DFT results

With DFT-PBE, we obtain for LaAlO3 [I4/mcm] (remark: without LO-TO splitting) a highest-frequency Γ mode without LO–TO splitting of 730 1/cm.
With PET-OMat-S (machine-learned potential), we obtain for an atomically thin sheet of ReSeTe (remark: without LO-TO splitting) a highest-frequency Γ mode without LO–TO splitting of 244 1/cm.
Calculations on an atomically thin sheet of yttrium iodide with DFT-PBE (remark: without LO-TO splitting) yield a highest-frequency Γ mode without LO–TO splitting of 199 1/cm.
Calculations on MoPt2-type WPt$_2$ with DFT-r2SCAN (remark: without LO-TO splitting) yield a highest-frequency Γ mode without LO–TO splitting of 188 1/cm.